Computed values

O<sub>5</sub>PSb (P4/nmm, no. 129) was studied in SevenNet-0 (machine-learned potential), where its heat of formation equals -1.73 eV per atom.
Sc2InAlN4 (Cm) was studied in r²SCAN, where its heat of formation equals -1.35 eV per atom.
the Nb-Ru-Ir-Cu compound NbRuIrCu (Pmmm, no. 47) was studied in GGA-PBEsol, where its heat of formation equals -0.22 eV per atom.
Within MACE-MPA-0 (machine-learned potential), In<sub>3</sub>AlO<sub>6</sub> (indium aluminum oxide) (R3, no. 146) is found to have a heat of formation of -2.04 eV per atom.
Within TM, the Ru-Pt-Cu-Al compound RuPtCuAl<sub>3</sub> (I4/mmm, no. 139) is found to have a heat of formation of -0.66 eV per atom.
Within AM05, GeMg<sub>4</sub>Sb<sub>8</sub>Sn<sub>3</sub> (P1, no. 1) (remark: doubtful: it includes the strain energy of another functional's geometry) is found to have a heat of formation of -0.07 eV per atom.
Y2Si3 (Imm2) was studied in rSCAN, where its heat of formation equals -0.70 eV per atom.
CuGa2AsS2 (I-4m2, #119) was studied in r²SCAN, where its heat of formation equals -0.60 eV per atom.